[PBEsol] Zr5Mo (P4/mmm): N(E) within ~0.4 eV of EF = 1.465 states/eV per atom